Calculated properties

Within OFR2, cobalt silicide (CoSi) (Pnma) (+0.5% uniaxial deformation along [010]) is found to have a volume of 11 Å³ per atom.